DFT results

With DFT (PBEsol), we obtain for tetragonal Hf4RuZn3 (P4/mmm) an average volume per atom of 17 Å³/atom.

Calculations on orthorhombic BiAsS3 (Pnma) with PET-OMat-S (machine-learned potential) yield an average volume per atom of 25 Å³/atom.

Calculations on Ca4FeMn2C5 (C2/m) with DFT (PBEsol) yield an average volume per atom of 16 Å³/atom.

Calculations on tetragonal YHfSb (P4/nmm) with r2SCAN meta-GGA yield an average volume per atom of 25 Å³/atom.

With HSE06 hybrid DFT, we obtain for monoclinic CuAgHgSiS4 (Pc) an average volume per atom of 21 Å³/atom.

With MACE-MPA-0 (machine-learned potential), we obtain for tetragonal Ba3Hf2O7 (I4/mmm) an average volume per atom of 16 Å³/atom.

With PET-MAD-S 1.6 (machine-learned potential), we obtain for rhombohedral BC2V6 (R-3) an average volume per atom of 11 Å³/atom.

Calculations on orthorhombic Sr2ZnSb2 (Cmc21) with PET-MAD-S 1.6 (machine-learned potential) yield an average volume per atom of 32 Å³/atom.